Within DFT (PBEsol), the Ga(Au) defect in Pd2Au (I4/mmm, No. 139) (1 in 9) (remark: doubtful) is found to have a substitution energy E_sub of -1.54 eV.